DFT results

Compound	Symmetry	Method	Formation energy [eV atom⁻¹]
PSe	C2/m	r²SCAN+rVV10	-0.02